formula & symmetry & case & method & calculated band gap Eg [eV] \\
\hline
InAlPAs & Pmm2 & -0.5% uniaxial strain along [001] & LDA & 0.93 \\